Computed values

tetragonal Rh4NiPtAl6 (#139) was studied in HSEsol, where its computed band gap equals 0.00 eV. MgO (Fm-3m) (+2.4% biaxial strain in the (110) plane) was studied in vdW-DF-cx, where its energy relative to the unstrained cell equals 11.96 meV/atom and its mean in-plane stress, positive in tension equals 8.158 GPa. tetragonal ordered Ru3ZnSi1.5Ge0.5 (#107) was studied in MACE-MPA-0 (machine-learned potential), where its shear modulus (Hill average) equals 95.05 GPa, its Young's modulus (Hill average) equals 248.7 GPa, its highest zone-centre vibration of the computed cell equals 332.7 cm⁻¹, its Poisson's ratio (Hill average) equals 0.308, its longitudinal speed of sound in a polycrystal equals 6.050 km/s and its transverse speed of sound in a polycrystal equals 3.185 km/s. cubic YCrF6 (#225) was studied in DFT (PBEsol), where its Poisson's ratio (Hill average) equals 0.316, its longitudinal speed of sound in a polycrystal equals 6.845 km/s, its transverse speed of sound in a polycrystal equals 3.550 km/s and its elastic Debye temperature equals 462.8 K. Within r2SCAN meta-GGA, orthorhombic YRuCu (#74) (+2% biaxial strain in the (001) plane, other dimensions held) is found to have a lowest optical phonon at the zone centre (negative if imaginary) of 106.9 cm⁻¹. Within DFT (PBEsol), tetragonal Ba4Ga4AlSi3 (#121) is found to have a bulk modulus of 28 GPa. Within PET-OMAD-S (machine-learned potential), tetragonal SrScRu2Ge2 (#99) is found to have a lowest optical phonon at the zone centre (negative if imaginary) of 104.9 cm⁻¹. Within DFT (PBEsol), AgZn2GaTe4 (I-42m) is found to have a hole mass (harmonic mean over directions) of 0.166 m_e, a shear modulus (Hill average) of 21.11 GPa, a Young's modulus (Hill average) of 55.48 GPa, an elastic constant C11 of 68.33 GPa and an elastic constant C12 of 40.71 GPa. Cu3Sn (P63/mmc) (+2% biaxial strain in the (0001) plane, other dimensions held) was studied in DFT-LDA, where its density of states within about 0.2 eV of the Fermi level equals 0.282 states/eV per atom, its energy relative to the unstrained cell equals 9.087 meV/atom and its mean in-plane stress, positive in tension equals 5.117 GPa. Within PET-OMat-S (machine-learned potential), rhombohedral K2LiSb (#160) is found to have a shear modulus (Hill average) of 7.96 GPa, a Young's modulus (Hill average) of 18.89 GPa, an elastic constant C11 of 33.03 GPa, an elastic constant C12 of 9.01 GPa, an elastic constant C13 of 4.52 GPa and an elastic constant C33 of 8.60 GPa. Within PET-OMAD-S (machine-learned potential), monoclinic ordered GeS0.6Se0.4 (#12) (remark: without LO-TO splitting) is found to have a top optical phonon of 206 cm-1. triclinic ordered CuIn0.5Ga0.5Se1.5S0.5 (#1) was studied in SevenNet-0 (machine-learned potential), where its lowest optical phonon at the zone centre (negative if imaginary) equals 52.26 cm⁻¹.